Ge₅AsTe₄ in #139 | r2SCAN+rVV10 | mean atomic volume: 25 Å³/atom